Computed values

SmSF (P4/nmm) by r2SCAN + SOC → n_i(900 K) 4.1e+15 cm^-3
cubic Pb₇SnTe₈ (Fm3̄m) by r2SCAN + SOC (remark: The undoped crystal's own electrons and holes change the coefficient by 10 μV/K or more up to 10¹⁹ per cm³ at 300 K, up to 10¹⁹ at 600 K and up to 10²⁰ at 900 K, and the second set's often at heavier doping and lower temperature too. Those values, of which some even have their sign reversed, hang on the overlap, and on giving electrons and holes the same relaxation time. r2SCAN can close a real gap. HSE06 gives these bands no gap) → n_i(300 K) 1.6e+18 cm^-3, n_i(600 K) 6e+18 cm^-3, n_i(900 K) 1.9e+19 cm^-3
orthorhombic Sr₅As₄ (Cmce) by HSE06 + SOC → n_i(600 K) 1.1e+16 cm^-3, n_i(900 K) 5.7e+17 cm^-3
cubic ordered InAs₀.₈₇₅P₀.₁₂₅ (F4̄3m) by HSE06 + SOC → n_i(300 K) 1.6e+14 cm^-3, n_i(600 K) 5.1e+16 cm^-3, n_i(900 K) 4.8e+17 cm^-3
Be2Ge2AsP3 (C2) by HSE06 + SOC → n_i(900 K) 7.8e+15 cm^-3
cubic ordered GaAs₀.₇₅P₀.₂₅ (P4̄3m) by r2SCAN + SOC → n_i(900 K) 1.4e+16 cm^-3
orthorhombic GeSe₂ (Ibam) by HSE06 + SOC → n_i(900 K) 1.7e+15 cm^-3
half-Heusler ScNiSb by HSE06 + SOC → n_i(300 K) 3.5e+16 cm^-3, n_i(600 K) 3.1e+18 cm^-3, n_i(900 K) 1.8e+19 cm^-3